Calculated properties

Within DFT-LDA, niobium monoxide (NbO) (#221) (-1% [111] uniaxial strain) is found to have a DOS within ~0.2 eV of EF of 0.390 states/eV per atom, a strain-induced change in total energy of 1.083 meV atom⁻¹ and a longitudinal stress in uniaxial tension (+) or compression (−) of -3.032 GPa.
L1₂-ordered AgPt3 (+2.4% biaxial (001) strain at constant perpendicular cell length) was studied in EAM (force field), where its strain-induced change in total energy equals 26.37 meV atom⁻¹ and its direction-averaged in-plane stress σip (positive for tension) equals 10.65 GPa.